DFT results

r²SCAN+rVV10 run on Hg3Se2Cl2 in No. 199 finished: energy of formation = -0.59 eV per atom
DFT-r2SCAN run on Li6ZnO4 in No. 137 finished: strongest infrared line = 462 cm-1, strongest infrared line's intensity = 1455 km/mol, total infrared intensity = 4989 km/mol, highest polar longitudinal frequency = 741 cm-1
PBEsol+U run on beta-CrPO4 in Cmcm finished: strongest infrared line = 831 cm-1, strongest infrared line's intensity = 1582 km/mol, total infrared intensity = 5663 km/mol, highest polar longitudinal frequency = 1174 cm-1
HSE06 + SOC run on CaAl2O(BO3)2 in No. 167, p-type transport (remark: The holes are so heavy that they may hop rather than move in bands, which the calculation assumes) finished: Seebeck coefficient at 900 K (doping 1e+18 per cm³) = 862 μV/K, Seebeck coefficient at 900 K (doping 1e+19 per cm³) = 664 μV/K, Seebeck coefficient at 900 K (doping 1e+20 per cm³) = 465 μV/K, Seebeck coefficient at 900 K (doping 1e+21 per cm³) = 265 μV/K
DFT-r2SCAN run on cobalt triantimonide (CoSb3) in No. 204 (remark: without LO-TO splitting) finished: top optical phonon = 268 cm⁻¹ [lab value: highest zone-centre phonon 275 cm⁻¹ (skutterudite, highest infrared-active F_u mode, far-infrared spectroscopy)]
DFT-r2SCAN run on Ga5P3Se2S in No. 25, absolute temperature 300 K finished: lattice thermal conductivity = 17 W/(m K), isotopically pure lattice thermal conductivity = 18 W/(m K), lattice thermal conductivity in 100 nm grains = 7.3 W/(m K), lattice thermal diffusivity = 9.9 mm²/s, isochoric heat capacity = 1.69 MJ/(m³ K), heat capacity weighted anharmonic linewidth percent of frequency = 0.65
DFT-r2SCAN run on full-Heusler Ru2MnGe finished: mean linear thermal expansion at 300 K = 8.4 ppm/K, mean linear thermal expansion from 300 to 1000 K = 9.0 ppm/K, fully quasi harmonic thermal expansion at 300 K = 8.8 ppm/K, electrons part of thermal expansion = 0.1 ppm/K, mean Gruneisen parameter at 300 K = 2.01, thermal pressure at 300 K = 5.9 MPa/K
HSE06 + SOC run on La3BiO7 in No. 63, p-type transport finished: Seebeck coefficient at 300 K (doping 1e+18 per cm³) = 612 μV/K, Seebeck coefficient at 300 K (doping 1e+19 per cm³) = 414 μV/K, Seebeck coefficient at 300 K (doping 1e+20 per cm³) = 225 μV/K, Seebeck coefficient at 300 K (doping 1e+21 per cm³) = 84 μV/K